First-principles data

r2SCAN+rVV10 run on In-doped wurtzite AlN with In on 16.7% of cation sites, filling adjacent (0001) planes one after another, stress-free, Al40In8N48 cell finished: mean in-plane Born effective charge of Al (plane normal to c) = 2.54 e, mean Z*_∥(Al), parallel to c = 2.78 e, mean in-plane Born effective charge of In (plane normal to c) = 2.68 e, mean Z*_∥(In), parallel to c = 2.47 e, mean in-plane Born effective charge of N (plane normal to c) = -2.57 e, mean Z*_∥(N), parallel to c = -2.73 e
r2SCAN+rVV10 run on wurtzite Al0.75Sc0.25N with Ti on 12.5% of the cation sites and compensating vacancies on 4.17% of the cation sites, stress-free, one quasi-random Al28Sc12Ti6N48 cell finished: mean in-plane Born effective charge of Al (plane normal to c) = 2.70 e, mean Z*_∥(Al), parallel to c = 2.85 e, mean in-plane Born effective charge of Ti (plane normal to c) = 3.60 e, mean Z*_∥(Ti), parallel to c = 4.16 e, mean in-plane Born effective charge of Sc (plane normal to c) = 3.12 e, mean Z*_∥(Sc), parallel to c = 3.49 e